We ran LAK on r2SCAN geometries on an O atom (bonded to 2 In, 1 Ga and 1 Zn; 3.05 Å from the defect) at an O vacancy (charge +2; the missing O was bonded to 2 In and 1 Zn; nearest metals In at 2.2 Å, Ga at 2.4 Å, Zn at 2.7 Å, Ga at 3.0 Å and In at 3.0 Å) in amorphous InGaZnO4 (remark: such values missed their lab check; a learned potential made the glass) and found that its ¹⁷O quadrupolar coupling constant C_Q is 1.30 MHz.

We ran LAK on r2SCAN geometries on an O atom (bonded to 1 In, 1 Ga and 2 Zn; 3.02 Å from the defect) at an O vacancy holding one H (charge +1; as H on metal; the missing O was bonded to 1 Ga and 2 Zn; nearest metals Ga at 1.8 Å, Zn at 2.0 Å, Zn at 2.3 Å, Zn at 2.9 Å and Zn at 3.2 Å) in amorphous indium gallium zinc oxide with an atomic ratio of In:Ga:Zn = 5:1:3 (remark: such values missed their lab check; a learned potential made the glass) and found that its ¹⁷O quadrupolar coupling constant C_Q is -1.82 MHz.

We ran HSE06 on r2SCAN geometries on an O atom (bonded to 1 In and 2 Zn; to 1 In and 3 Zn without the defect; 2.85 Å from the defect) at interstitial H (charge +1; as a hydroxyl; nearest metals Zn at 2.4 Å, Zn at 2.6 Å, In at 2.7 Å, In at 2.9 Å and Zn at 3.0 Å) in amorphous indium gallium zinc oxide with an atomic ratio of In:Ga:Zn = 5:1:6 (remark: such values missed their lab check; a learned potential made the glass; the sign means little, as η is near 1) and found that its ¹⁷O quadrupolar coupling constant C_Q is -3.01 MHz.

We ran LAK on r2SCAN geometries on an O atom (bonded to 1 Ga and 3 Zn; 2.82 Å from the defect) at interstitial H (charge -1; as H on metal; nearest metals Ga at 1.7 Å, Ga at 1.7 Å, Ga at 2.8 Å, Ga at 3.1 Å and Zn at 3.3 Å) in amorphous indium gallium zinc oxide with an atomic ratio of In:Ga:Zn = 2:1:1 (remark: such values missed their lab check; a learned potential made the glass; usually not the lowest form at this charge; the sign means little, as η is near 1) and found that its ¹⁷O quadrupolar coupling constant C_Q is 2.10 MHz.